First-principles data

At the r2SCAN level, an extra Cs atom in porous organosilicate dielectric (SiCOH) with 2 CH3 : 3 Si (in charge state +1, mean value across supercells) (remark: the glass is a bond-switching model) shows an atoms-in-molecules charge of Cs in the pre-migration state of 0.94 e, a total spin moment at the initial state (IS) of the hop of 0.0 μB, a distance from Cs to its nearest atom at the start of migration of 3.11 Å and a network deformation energy of the glass in the initial configuration of the diffusion hop of 0.25 eV.